Calculated properties

r2SCAN+rVV10//rev-vdW-DF2 gives Cl elimination from cyclo[C(CH3)(SiCl)CHCHCHCH]* to cyclo[C(CH3)(Si)CHCHCHCH]* + Cl* on HfSi(210) with Si termination (axes b < c < a) (remark: the same calculation in rev-vdW-DF2 missed its lab check) an activation barrier relative to the adsorbed reactant of 0.30 eV. HSE06 predicts that C on N's site next to Mg on Al's site in wurtzite AlN (P63mc) (charge -1, spin 1/2, about C3v symmetry, nucleus: N with 4 Al at 1.88 to 1.92 Å, 2.94 Å from the atom with the most spin, mean of 3 alike) has a ¹⁴N principal hyperfine coupling constant (smallest in magnitude) of 4.64 MHz, a ¹⁴N principal hyperfine coupling constant (middle by magnitude) of 4.70 MHz, an A(¹⁴N) principal value (largest in magnitude) of 11.1 MHz and a part of the ¹⁴N hyperfine constant a_iso due to core-electron spin polarization of -1.94 MHz. r2SCAN+rVV10 gives a Co interstitial in zincblende GaSb (F-43m) (remark: a lower state may be missing) a number of unpaired spins in charge state +1 of 2, a number of unpaired spins in charge state 0 of 1, a Co local moment for q = +1 (PAW sphere) of 1.86 Bohr magnetons and a Co local moment for q = 0 (PAW sphere) of 1.22 Bohr magnetons. B2GP-PLYP-D3(BJ)//ωB97X-D3(BJ) gives the gas-phase ion-pair formation e⁻ + SbCl2(OSiMe3) → SbCl2⁻ + OSiMe3⁺ (rearranged) + e⁻ (remark: not checked against measurements; a ground state's spin is unsure) a thermodynamic threshold (T = 0 K) of 8.05 eV.